Si-I, Sb_Si–C_i, charge -1, atom: Sb with 5 Si at 2.56 to 2.88 Å, part of the defect by HSE06 ΔSCF on r2SCAN geometries (remark: such values missed their lab check, which had only other elements; one k-point can split like atoms by about 0.3 eV) -> core-level Sb 3d binding-energy shift (relative to Sb on Si's site at charge +1) -0.97 eV
amorphous HfO2 with 6.7 OH per nm², methoxo(methyl)bis(methylcyclopentadienyl)hafnium adsorbed, 1.19 nm² cell, gas at 10 Pa by transition-state theory on optB88-vdW//r2SCAN+rVV10 (remark: not checked against measurements; one patch of a glass that a learned potential made) -> log10 of the equilibrium fractional coverage by the intact molecule, ignoring reactions (250 °C) -0.2
clean Mo(110), reaction pyridine → C5H4N* + H* (by C-H scission), 1.12 nm² cell by r2SCAN+rVV10 -> Bader charge of the reacting Mo atom at the transition state 0.30 e, Bader charge of the reacting C atom at the transition state 0.03 e, Bader charge of the reacting H atom at the transition state -0.15 e
AlAu2 (Pnma, orthorhombic), r2SCAN structure, axes b < a < c by LAK -> product ρλ of resistivity and mean free path (constant mean free path, along a) 14.5 ×10⁻¹⁶ Ω m², product ρλ of resistivity and mean free path (constant mean free path, along b) 12.0 ×10⁻¹⁶ Ω m², product ρλ of resistivity and mean free path (constant mean free path, along c) 22.0 ×10⁻¹⁶ Ω m², product ρλ of resistivity and mean free path (constant mean free path, from the conductivity's mean over directions) 15.2 ×10⁻¹⁶ Ω m²
a 4-atom Mo cluster on bare MgO(100), unreacted with the surface by rev-vdW-DF2 (remark: the same calculation in r2SCAN+rVV10 missed its lab check; the heaped form may be barely stable, or a saddle) -> energy of the heaped or upright form less the flat-lying form 0.59 eV
a-In-Zn-O (cation ratio In:Zn = 1:3), O atom (bonded to 1 In and 3 Zn; to 1 In and 2 Zn without the defect; 2.84 Å from the defect) at an O vacancy holding two H (charge +2; as one H on metal and a hydroxyl; the missing O was bonded to 1 In and 3 Zn; nearest metals Zn at 2.0 Å, Zn at 2.3 Å, Zn at 2.4 Å, In at 2.4 Å and Zn at 3.2 Å) by r²SCAN (remark: such values missed their lab check; a learned potential made the glass) -> quadrupole coupling C_Q of ¹⁷O 3.38 MHz, field-gradient asymmetry η 0.24
In-Ga-Zn oxide (amorphous, 3:1:1 metal atomic ratio), O atom (bonded to 2 In, 1 Ga and 1 Zn at 1.98 to 2.27 Å), defect-free, quenched sample 2 by r2SCAN with semicore states (remark: such values missed their lab check; a learned potential made the glass) -> quadrupole coupling C_Q of ¹⁷O 1.93 MHz
reaction Al(Me-amd)(CH3)2* → Al(Me-amd)(CH3)* + CH3* on Cu(111), Me-amd: N,N'-dimethylacetamidinate by rev-vdW-DF2 -> Al-C distance in the transition state (breaking bond) 2.26 Å, magnitude of the transition state's imaginary frequency (rigid slab) 90 cm-1, net Bader charge on the adsorbate in the transition state 0.19 e, zero-point correction to the forward barrier -0.04 eV
bare RuAl(110), surface Ru atom (bonded to 6 Al and 4 Ru, and to Ti of the adsorbate; 0.1 Å below the adsorbate-free surface's top heavy atom) beside reacted TiCl4 (split into Cl3Ti (on Al and Ru) and Cl (on Al and Ru)), coverage 1.00 per nm² by PBEsol ΔSCF on r2SCAN+rVV10 geometries (remark: its lab check passed, but had no case like this; its calibration, in a metal, may not carry over; other products may be lower) -> core-level Ru 3d5/2 binding energy (from the Fermi level, calibrated to one measured line) 279.12 eV
the gas-phase dissociative electron attachment e⁻ + HfF2(NH3) → HfF(NH3) + F⁻ by PBE0-D3(BJ)//ωB97X-D3(BJ) (remark: not checked against measurements; the spin-orbit correction may lower a closed shell slightly too much) -> thermochemical threshold energy at 0 K 3.35 eV
Mn monomer on monolayer WSe2 by r2SCAN+rVV10 -> distance to the nearest Se atom (at the easiest hop's saddle) 2.74 Å, height above the clean surface's outermost atom (at the easiest hop's saddle) 2.19 Å, Bader charge (at the easiest hop's saddle) 0.47 e, magnitude of its Hirshfeld spin moment (at the easiest hop's saddle) 5.23 μB
amorphous Ga-Zn oxide (Ga:Zn = 1:1), Zn atom (bonded to 4 O; 3.76 Å from the defect) at an O vacancy (charge 0; the missing O was bonded to 2 Ga and 2 Zn; nearest metals Ga at 1.4 Å, Ga at 1.6 Å, Zn at 2.3 Å, Zn at 2.8 Å and Zn at 2.9 Å) by r²SCAN (remark: such values missed their lab check; a learned potential made the glass) -> quadrupole coupling C_Q of ⁶⁷Zn -21.3 MHz, field-gradient asymmetry η 0.36
aqueous conversion of [Bi(OH)(H2O)5]²⁺ (pentagonal pyramidal, singlet) to [Bi(OH)(H2O)6]²⁺ (pentagonal bipyramidal, singlet), balanced by liquid water by ωB97M-V/SMD//B3LYP-D4 with 12 explicit outer waters and a learned potential's vibrations (remark: not checked against measurements; unsure by about 10 kJ/mol) -> standard Gibbs energy change at 25 °C 4.0 kJ/mol
amorphous SiO2 with 4.1 OH per nm², Hf atom (in C11H24HfN3; bonded to 3 N and 5 C, and to O of the surface) of reacted HfCp(NMe2)3 (turned into C11H24HfN3 (with H from the slab, on O)), coverage 0.69 per nm² by r2SCAN ΔSCF on r2SCAN+rVV10 geometries (remark: its lab check passed, but had no case like this; one small patch, and a learned potential made the glass; the surface is metastable, as it has a lower form; its calibration, in a metal, may not carry over; other products may be lower; less sure for a transition metal in a compound) -> core-level Hf 4f7/2 binding energy (from the vacuum level of the adsorbate-free surface, calibrated to one measured line) 21.19 eV
low-density a-InGaZnO4 model with ρ = 5.53 g·cm⁻³, O atom (neighbours Ga at 1.87 Å (which has 4 O), Ga at 2.04 Å (4 O), In at 2.16 Å (4 O); 1.81 Å from the defect) at an O vacancy (charge +2; the missing O was bonded to 3 In and 1 Ga; nearest metals Ga at 2.1 Å, In at 2.3 Å, In at 2.6 Å, In at 2.6 Å and Ga at 3.3 Å), 1 eV broadening, energy scale calibrated to ZnO's measured peak by r2SCAN with a full core hole (remark: such values missed their lab check; a learned potential made the glass; includes a lasting rearrangement of the glass) -> onset of the O K-edge absorption (where the cross-section reaches 0.25 Mb) 531.91 eV, centroid of the O K-edge absorption (over 528 to 548 eV) 538.27 eV, peak energy of the O K-edge absorption (1st of 3 peaks) 533.1 eV, peak energy of the O K-edge absorption (2nd of 3 peaks) 537.6 eV, peak energy of the O K-edge absorption (3rd of 3 peaks) 543.1 eV
surface step HI* + O* → OH* + I* over Si-terminated CoSi2(111) by optB88-vdW//rev-vdW-DF2 (remark: not checked against measurements) -> reaction energy (each species adsorbed separately) -1.56 eV